DFT-r2SCAN predicts that LaRhPd2Al4 (R-3m, #166) has a resistivity × MFP, worst axis of 25.3 ×10⁻¹⁶ Ω m².
DFT-r2SCAN predicts that AgGa4 (Cmcm, #63) has a resistivity × MFP, worst axis of 17.9 ×10⁻¹⁶ Ω m².
DFT-r2SCAN gives ZrNbMn2 (P4/mmm) a resistivity × MFP, worst axis of 15.3 ×10⁻¹⁶ Ω m² and a degree of spin polarization of the current of 9 %.
DFT-r2SCAN predicts that PtCu4Au4 (I4/mmm, #139) has a resistivity × MFP, worst axis of 12.4 ×10⁻¹⁶ Ω m².
DFT-r2SCAN predicts that ScNiAl3 (P21/m, #11) has a resistivity × MFP, worst axis of 28.1 ×10⁻¹⁶ Ω m².
DFT-r2SCAN gives Pd4Cu2Zn (P1, #1) a resistivity × MFP, worst axis of 18.3 ×10⁻¹⁶ Ω m².
DFT-r2SCAN gives Zr5NbRu4 (P4/mmm, #123) a resistivity × MFP, worst axis of 29.0 ×10⁻¹⁶ Ω m².
DFT-r2SCAN gives La2PdZn3Ge4 (P-4m2, #115) a resistivity × MFP, worst axis of 52.9 ×10⁻¹⁶ Ω m².
r2SCAN+rVV10 gives TaNb2S6 (C2/m, #12) a resistivity × MFP, worst axis of 192 ×10⁻¹⁶ Ω m².
r2SCAN+rVV10 predicts that CdBiSb (P1) has a resistivity × MFP, worst axis of 19.5 ×10⁻¹⁶ Ω m².
r2SCAN+rVV10 gives Sr2PdP (P21/m) a resistivity × MFP, worst axis of 84.8 ×10⁻¹⁶ Ω m² and a degree of spin polarization of the current of -8 %.
DFT-r2SCAN gives BaNiRhSn2 (I-4m2) a resistivity × MFP, worst axis of 25.5 ×10⁻¹⁶ Ω m².
r2SCAN+rVV10 gives Ba4BiP (P4/mmm, #123) a resistivity × MFP, worst axis of 43.0 ×10⁻¹⁶ Ω m².
DFT-r2SCAN predicts that Sr2Au3Zn5 (Ibam, #72) has a resistivity × MFP, worst axis of 21.8 ×10⁻¹⁶ Ω m².
r2SCAN+rVV10 predicts that Sr6PdP (C2/m, #12) has a resistivity × MFP, worst axis of 71.9 ×10⁻¹⁶ Ω m² and a degree of spin polarization of the current of -23 %.
DFT-r2SCAN gives CaAu2In5 (Immm, #71) a resistivity × MFP, worst axis of 23.9 ×10⁻¹⁶ Ω m².
DFT-r2SCAN predicts that La6AgAl2 (Immm, #71) has a resistivity × MFP, worst axis of 51.9 ×10⁻¹⁶ Ω m².
DFT-r2SCAN gives Ti2Pt3Cu2 (C2/m) a resistivity × MFP, worst axis of 18.8 ×10⁻¹⁶ Ω m².
r2SCAN+rVV10 predicts that PdInTiTe3 (P21/m, #11) has a resistivity × MFP, worst axis of 136 ×10⁻¹⁶ Ω m².
DFT-r2SCAN gives LaPd5Sn2 (Immm, #71) a resistivity × MFP, worst axis of 22.9 ×10⁻¹⁶ Ω m².
DFT-r2SCAN predicts that Hf6C (P-31m, #162) has a resistivity × MFP, worst axis of 32.5 ×10⁻¹⁶ Ω m².
DFT-r2SCAN gives CaLaNiRh (Amm2, #38) a resistivity × MFP, worst axis of 88.0 ×10⁻¹⁶ Ω m².
DFT-r2SCAN gives Cu6Zn3Ga (P21/m) a resistivity × MFP, worst axis of 8.90 ×10⁻¹⁶ Ω m².
r2SCAN+rVV10 gives SrYbCd2Bi4 (I4mm) a resistivity × MFP, worst axis of 97.9 ×10⁻¹⁶ Ω m².